Pd3Au2Zn2 (C2/m, no. 12), Au-197 Moessbauer spectrometry / r²SCAN / quadrupole splitting (Au): 1.24 mm/s / field gradient Vzz (Au): 11.7 ×10²¹ V/m² / field gradient's asymmetry (Au): 0.13